DFT results

## Al2O3 on Al0.25Ga0.75N(0001), Ga atom (bonded to 3 N at 1.87 to 1.89 Å and 1 H at 1.91 Å; bonded to the added H; 3.5 Å into the Al0.25Ga0.75N from the interface at the N face (000-1) of Al0.25Ga0.75N) at interstitial H (charge +1; 5.4 Å into the Al0.25Ga0.75N from the interface at the N face (000-1) of Al0.25Ga0.75N) in a stack
r2SCAN ΔSCF on HSE06 geometries results
remark: atoms' shifts narrowly missed their lab check; one small model of the interface; the glass has partly ordered
XPS binding-energy shift of Ga 2p from the same atom's defect-free value: 1.32 eV

## amorphous In-Ga-Zn oxide (In:Ga:Zn = 3:1:1), Ga atom (with a share of the trapped electrons; neighbours O at 1.92, 1.94 and 2.04 Å; nearest metal In at 2.76 Å; 1.43 Å from the defect) at an O vacancy with one H 2.8 Å away (charge -1; as H on metal; the missing O was bonded to 3 In and 1 Ga; the metals nearest to the vacant site are Ga at 1.4 Å, In at 2.0 Å, In at 2.5 Å, In at 3.6 Å and Ga at 3.9 Å)
HSE06 ΔSCF on r2SCAN geometries results
remark: not checked against measurements; a learned potential made the glass; metals trap two of the electrons, and in HSE06 such forms are almost never as stable as charge +1; without the cell's charged background, about 0.2 eV higher per unit of positive charge
E_B(Ga 2p) − ⟨E_B(Ga 2p, defect-free film)⟩: -0.06 eV

## amorphous Al2O3 film on amorphous In3GaZn2O8, Ga atom (bonded to 4 O at 1.83 to 1.87 Å; 2.6 Å from the defect's centre; 6.1 Å into the amorphous In3GaZn2O8 from the interface) at an O vacancy (charge 0; 6.8 Å into the amorphous In3GaZn2O8 from the interface) in a stack
PBEsol ΔSCF on HSE06 geometries results
remark: atoms' shifts narrowly missed their lab check; one small model of the interface; includes a wider rearrangement of the stack; atoms move off their sites
XPS binding-energy shift of Ga 2p from the same atom's defect-free value: -0.48 eV
Ga 2p initial-state shift referenced to the same atom without the defect: -0.49 eV
screening part of the defect-induced Ga 2p core-level shift (same atom, with vs. without the defect): 0.01 eV

## amorphous Ga-Zn-O with Ga:Zn = 2:1, Ga atom (neighbours O at 1.81, 1.89, 2.10 and 2.14 Å; H at 1.60 Å; nearest metal Ga at 2.96 Å; 1.6 Å from the defect) at interstitial H (charge -1; as H on metal; nearest metals Ga at 1.6 Å, Zn at 1.8 Å, Ga at 2.9 Å, Ga at 3.2 Å and Zn at 3.2 Å)
r2SCAN ΔSCF results
remark: not checked against measurements; a learned potential made the glass; usually not the lowest form at this charge; without the cell's charged background, about 0.2 eV higher per unit of positive charge
E_B(Ga 2p) − ⟨E_B(Ga 2p, defect-free film)⟩: -0.39 eV

## amorphous oxide with a metal composition of In:Ga:Zn = 2:3:1, Ga atom (neighbours O at 1.81, 1.84, 1.84 and 1.94 Å; nearest metal Ga at 2.71 Å; 2.72 Å from the defect) at an O vacancy (charge +2; the missing O was bonded to 2 Ga and 1 Zn; nearest metals Zn at 2.2 Å, In at 2.5 Å, Ga at 2.7 Å, Ga at 3.0 Å and Zn at 3.2 Å)
HSE06 ΔSCF on r2SCAN geometries results
remark: not checked against measurements; a learned potential made the glass; without the cell's charged background, about 0.2 eV higher per unit of positive charge
E_B(Ga 2p) − ⟨E_B(Ga 2p, defect-free film)⟩: 0.51 eV

## amorphous Ga-Zn-O with Ga:Zn = 1:1, Ga atom (neighbours O at 1.88, 1.88, 1.89 and 1.95 Å; nearest metal Zn at 3.02 Å; 2.27 Å from the defect) at an O vacancy (charge +2; the missing O was bonded to 1 Ga and 2 Zn; nearest metals Ga at 2.3 Å, Zn at 2.4 Å, Zn at 2.9 Å, Ga at 2.9 Å and Ga at 3.1 Å)
LAK ΔSCF on r2SCAN geometries results
remark: not checked against measurements; a learned potential made the glass; without the cell's charged background, about 0.2 eV higher per unit of positive charge
E_B(Ga 2p) − ⟨E_B(Ga 2p, defect-free film)⟩: 1.14 eV

## amorphous In-Ga oxide (In:Ga = 1:5), Ga atom (with a share of the trapped electrons; neighbours O at 1.89, 1.90 and 2.03 Å; nearest metal In at 2.62 Å; 2.48 Å from the defect) at interstitial H (charge -1; as a hydroxyl; nearest metals Ga at 2.5 Å, Ga at 2.5 Å, Ga at 2.6 Å, Ga at 2.6 Å and Ga at 3.0 Å)
HSE06 ΔSCF on r2SCAN geometries results
remark: not checked against measurements; a learned potential made the glass; metals trap two of the electrons, and in HSE06 such forms are almost never as stable as charge +1; without the cell's charged background, about 0.2 eV higher per unit of positive charge
E_B(Ga 2p) − ⟨E_B(Ga 2p, defect-free film)⟩: -0.62 eV

## amorphous oxide with a metal composition of In:Ga:Zn = 2:1:1, Ga atom (with a share of the trapped electrons; neighbours O at 1.85, 1.90 and 1.90 Å; nearest metal Ga at 2.43 Å; 1.11 Å from the defect) at an O vacancy (charge 0; the missing O was bonded to 1 In and 2 Ga; nearest metals Ga at 1.1 Å, Ga at 1.7 Å, In at 2.6 Å, In at 3.0 Å and Zn at 3.3 Å)
HSE06 ΔSCF on r2SCAN geometries results
remark: not checked against measurements; a learned potential made the glass
E_B(Ga 2p) − ⟨E_B(Ga 2p, defect-free film)⟩: -0.56 eV

## amorphous Ga2O3, Ga atom (neighbours O at 1.87, 2.00, 2.05 and 2.06 Å; H at 1.52 Å; nearest metal Ga at 3.03 Å; 1.52 Å from the defect) at an O vacancy with one H 2.5 Å away (charge -1; as H on metal; the missing O was bonded to 3 Ga; the metals nearest to the vacant site are Ga at 1.1 Å, Ga at 1.6 Å, Ga at 2.5 Å, Ga at 3.1 Å and Ga at 3.4 Å)
r2SCAN ΔSCF results
remark: not checked against measurements; a learned potential made the glass; metals trap two of the electrons; without the cell's charged background, about 0.2 eV higher per unit of positive charge
E_B(Ga 2p) − ⟨E_B(Ga 2p, defect-free film)⟩: -0.51 eV

## amorphous Ga-Zn oxide (Ga:Zn = 1:2), Ga atom (with a share of the trapped electrons; neighbours O at 1.86, 1.92 and 1.96 Å; nearest metal Ga at 2.48 Å; 1.73 Å from the defect) at an O vacancy (charge 0; the missing O was bonded to 3 Ga; nearest metals Ga at 1.4 Å, Ga at 1.7 Å, Ga at 2.4 Å, Zn at 3.4 Å and Zn at 3.7 Å)
r2SCAN ΔSCF results
remark: not checked against measurements; a learned potential made the glass; includes a lasting rearrangement of the glass
E_B(Ga 2p) − ⟨E_B(Ga 2p, defect-free film)⟩: -0.03 eV

## amorphous In-Ga-O with In:Ga = 1:2, Ga atom (neighbours O at 1.78, 1.82 and 1.88 Å; H at 1.67 Å; nearest metal Ga at 2.93 Å; 1.67 Å from the defect) at an O vacancy holding one H (charge +1; as H on metal; the missing O was bonded to 2 Ga; nearest metals Ga at 1.8 Å, Ga at 2.0 Å, Ga at 2.7 Å, In at 3.3 Å and In at 3.6 Å)
HSE06 ΔSCF on r2SCAN geometries results
remark: not checked against measurements; a learned potential made the glass; without the cell's charged background, about 0.2 eV higher per unit of positive charge
E_B(Ga 2p) − ⟨E_B(Ga 2p, defect-free film)⟩: 0.50 eV

## wurtzite ZnO in P63mc, Ga–Cu complex (Ga(Zn)–Cu(Zn)), charge 0, atom: Ga with 4 O at 1.83 to 1.89 Å, part of the defect
r2SCAN ΔSCF results
remark: such values missed their lab check, which had only other elements
Ga 2p core-level binding energy shift relative to substitutional Ga on the Zn site in charge state +1: -0.60 eV
initial-state contribution to the Ga 2p core-level shift relative to substitutional Ga on the Zn site in charge state +1: -0.57 eV
final-state contribution to the Ga 2p core-level shift relative to Ga on the Zn site in charge state +1: -0.03 eV

## amorphous HfO2 film on amorphous InGaZn4O7, Ga atom (bonded to 3 O at 1.76 to 1.80 Å; 1.8 Å from the defect's centre; 2.7 Å into the amorphous InGaZn4O7 from the interface) at an O vacancy (charge +2; 2.0 Å into the amorphous InGaZn4O7 from the interface) in a stack
r2SCAN ΔSCF on HSE06 geometries results
remark: atoms' shifts narrowly missed their lab check; one small model of the interface; includes a wider rearrangement of the stack; atoms move off their sites
XPS binding-energy shift of Ga 2p from the same atom's defect-free value: 0.89 eV